Calculated properties

Formula & Space group & Method & Calculated lowest direct bandgap [eV] \\
\hline
Zr2N2S & P63/mmc & PW91 & 1.652 \\